formula, space group, system, theory, result
rhodium diarsenide, P2_1/c, conduction electrons, HSE06 + spin-orbit coupling, Seebeck coefficient at 300 K (doping 1e+18 per cm³) -590 μV/K; Seebeck coefficient at 300 K (doping 1e+19 per cm³) -396 μV/K; Seebeck coefficient at 300 K (doping 1e+20 per cm³) -224 μV/K; Seebeck coefficient at 300 K (doping 1e+21 per cm³) -104 μV/K
BiSb3Te6, Cm, conduction electrons, HSE06 + spin-orbit coupling, Seebeck coefficient at 300 K (doping 1e+18 per cm³) -222 μV/K; Seebeck coefficient at 300 K (doping 1e+19 per cm³) -164 μV/K; Seebeck coefficient at 300 K (doping 1e+20 per cm³) -50 μV/K